Simulation summary

According to hybrid DFT (HSE06), the oxygen-vacancy–fluorine complex near the interface of SiO2-capped polar GaN (1.2 Å into amorphous SiO2 from interface 1 (Ga face, (0001), of GaN)) (remark: one site in one model; a metastable level; this method missed its lab check) has a transition level above valence band of GaN (+1/0) of 3.10 eV. At the optB88-vdW//rev-vdW-DF2 level, the reaction NiCl2* + H* → NiCl* + HCl* on Ni-terminated δ-Ni2Si(100) (axes b < a < c) precovered with 11.5 H per nm² (1.05 nm² cell) (remark: the same calculation in rev-vdW-DF2 missed its lab check on clean surfaces' barriers; an adsorbed state may be short-lived; the layer rearranges into a higher form than its reference, and a lower one may exist; the path's real top is probably higher; only an estimate, as no saddle converged) shows a reverse activation barrier from the separately adsorbed products of 0.74 eV. At the PBEsol on HSE06 geometries level, the chlorine–tantalum complex (Cl_O–Ta_Zr) in monoclinic zirconium oxide (charge 0, spin 1, on the O site with 3 Zr at a mean 2.09 Å, about C1 symmetry, nucleus: O with 1 Ta at 2.10 Å and 3 Zr at 2.14 to 2.27 Å, 2.1 Å from the atom with the most spin) shows an isotropic ¹⁷O hyperfine coupling a of 1.29 MHz, an axial ¹⁷O hyperfine coupling b (A∥ = a + 2b) of -3.19 MHz, a quadrupole coupling eQVzz/h of ¹⁷O of -1.17 MHz and a net spin on the atom (in its Voronoi cell) of 0.090 electrons. At the DFT (r2SCAN) level, the recoil ejection of S from the surface of initially bare monoclinic HfO2(-111), then modified (O replaced by S: 0.8 per nm²) (kick along the outward normal to the S atom, which has 3 S-Hf bonds to the surface and is outermost, 1.31 nm² cell at 0 K) shows a mean length of its S-Hf bonds to the surface (before the kick) of 2.62 Å, a Bader charge of the kicked S (before the kick) of -1.20 e and a mean Bader charge of the Hf bonded to it (before the kick) of 2.54 e. According to r2SCAN+rVV10, the reaction Zn-O + CH3OH → Zn-OCH3 + H-O of one molecule with one Zn-O bond in vitreous InGaZnO4 (at one 1.97 Å bond picked for a low transition state, with the attacked Zn bonded to 4 O, and the leaving O to 2 Zn and 2 In at angles of 84°, 113° and 166° to the bond, at the transition state) (remark: a learned potential made the glass; other bonds change too; the highest of 2 saddles; a higher saddle may lie on the way) has a distance from the attacked Zn to the leaving O of 2.11 Å, a distance from the attacked Zn to the molecule's O of 2.30 Å, a distance from the molecule's O to the transferred H of 1.00 Å and a distance from the leaving O to the transferred H of 1.79 Å. According to DFT (PBEsol), ZrO2:V,N (antipolar Pbca, V = 6.25% of cations, N = 3.12% of anions) (zero pressure, one Zr30V2O62N2 SQS) (remark: not checked against measurements) has an energy relative to the polar Pca21 phase of -0.8 meV per formula unit. At the DFT (r2SCAN) level, a Ga atom (bonded to 4 O; to 5 O without the defect; 3.41 Å from the defect) at interstitial H (charge -1; as H on metal; nearest metals Ga at 1.6 Å, Ga at 1.9 Å, Ga at 2.9 Å, Ga at 3.0 Å and Ga at 3.4 Å) in amorphous-phase Ga2O3 (remark: not checked against measurements; a learned potential made the glass; usually not the lowest form at this charge; includes a lasting rearrangement of the glass; without the cell's charged background, about 0.2 eV higher per unit of positive charge; with the core hole its sign may differ) shows an initial-state Ga 1s binding-energy shift (relative to its element's mean in the defect-free film) of 0.03 eV and an initial-state Ga 1s binding-energy shift (relative to the same atom without the defect) of 0.20 eV. According to DFT (LDA), a bilayer of GaSe-type GaInS2 (S-In-Ga-S from the bottom) on SnS2 midway between AbC AccA and AbC BaaB stacking (stacking sequence read from the bottom up, capital letters denote anions, lattice-matched by strain) (remark: not checked against measurements) has an energy relative to AbC AccA stacking of 21.18 meV per unit cell, an interlayer spacing between the facing atomic planes of 2.996 Å and an electrostatic potential step (vacuum above minus below) of 413.9 mV.